First-principles data

| Compound | Space group | Case | Theory | Remark | Result |
|---|---|---|---|---|---|
| Ga1 La4 Zn3 | #166 | (11-20) slab, 10.4 Å slab | GGA-PBEsol | - | E_vac − EF 2.87 eV |
| Ta2 W1 | #164 | (0001) slab, 8.5 Å slab | TM | - | DOS within ~0.2 eV of EF 1.027 states/eV per atom |
| PtS2 | R-3m | - | SCAN | doubtful | CBM effective mass 0.35 m₀ |
| Ga2 Mg1 N4 Si1 | #121 | (100) slab, 4.5 Å slab | N12 | doubtful: it includes the strain energy of another functional's geometry | surface energy 3.15 J/m2 |
| Ba1 Mg1 | - | thin (101)-oriented layer, thickness: approx. 12 Å | v2-sregTM | - | DOS within ~0.2 eV of EF 1.077 states/eV per atom |
| Ta2Nb10Sn3As | Pmmm | Pb substituting for Sn (next to 10 Nb and 2 Ta), 1 in 6 | GGA-PBEsol | - | ΔE_sub 1.19 eV |
| BaSrPtO3 | C2/m | (100) surface, 6.5 Å film | r²SCAN | - | electron affinity 1.38 eV |
| Ca1 Sb2 | #70 | Ga_Sb (next to 4 Ca and 8 Sb), on 1 of 16 sublattice sites | rev-vdW-DF2 | doubtful: it includes the strain energy of another functional's geometry | ΔE_sub 0.30 eV |